According to DFT (r2SCAN), Ba2LaCu4O8 [Cmmm, no. 65] has an avg. Bader vol. (Ba) of 22.4 Å^3, an avg. Bader vol. (La) of 17.0 Å^3, an avg. Bader vol. (Cu) of 11.5 Å^3 and an avg. Bader vol. (O) of 12.7 Å^3.
According to DFT (r2SCAN), cristobalite-type GeO2 [P41212, no. 92] has an avg. Bader vol. (Ge) of 7.8 Å^3 and an avg. Bader vol. (O) of 18.1 Å^3.
At the r2SCAN+U level, Li4CrSbO6 [C2, no. 5] shows an avg. Bader vol. (Li) of 3.0 Å^3, an avg. Bader vol. (Cr) of 7.6 Å^3, an avg. Bader vol. (Sb) of 8.7 Å^3 and an avg. Bader vol. (O) of 13.6 Å^3.
At the r2SCAN+rVV10 level, CsNa2PS4 [I-42m, no. 121] shows an avg. Bader vol. (Cs) of 36.2 Å^3, an avg. Bader vol. (Na) of 10.9 Å^3, an avg. Bader vol. (P) of 10.4 Å^3 and an avg. Bader vol. (S) of 36.2 Å^3.
At the r2SCAN+U level, MnAl2TeO8 [Cmmm, no. 65] shows an avg. Bader vol. (Mn) of 6.6 Å^3, an avg. Bader vol. (Al) of 3.2 Å^3, an avg. Bader vol. (Te) of 8.2 Å^3 and an avg. Bader vol. (O) of 11.8 Å^3.
According to DFT (r2SCAN), Ca5Ge2N6 [C2/m] has an avg. Bader vol. (Ca) of 12.8 Å^3, an avg. Bader vol. (Ge) of 9.7 Å^3 and an avg. Bader vol. (N) of 18.4 Å^3.
According to DFT (r2SCAN), SrLa2In3 [P4/mmm, no. 123] has an avg. Bader vol. (Sr) of 21.7 Å^3, an avg. Bader vol. (La) of 26.7 Å^3 and an avg. Bader vol. (In) of 38.7 Å^3.
According to DFT (r2SCAN), Zr2Co2In [P4/mbm, no. 127] has an avg. Bader vol. (Zr) of 14.7 Å^3, an avg. Bader vol. (Co) of 17.4 Å^3 and an avg. Bader vol. (In) of 23.0 Å^3.
At the DFT (r2SCAN) level, Ta5Mn24 [I-43m] shows an avg. Bader vol. (Ta) of 16.5 Å^3 and an avg. Bader vol. (Mn) of 13.7 Å^3.
At the DFT (r2SCAN) level, Ca2Pt3As [R-3m] shows an avg. Bader vol. (Ca) of 12.8 Å^3, an avg. Bader vol. (Pt) of 22.5 Å^3 and an avg. Bader vol. (As) of 18.4 Å^3.
At the DFT (r2SCAN) level, Hf2ZrPd [P4/mmm, no. 123] shows an avg. Bader vol. (Hf) of 19.5 Å^3, an avg. Bader vol. (Zr) of 19.3 Å^3 and an avg. Bader vol. (Pd) of 22.4 Å^3.
At the DFT (r2SCAN) level, Rb3RhF6 [C2/m, no. 12] shows an avg. Bader vol. (Rb) of 26.1 Å^3, an avg. Bader vol. (Rh) of 11.9 Å^3 and an avg. Bader vol. (F) of 16.0 Å^3.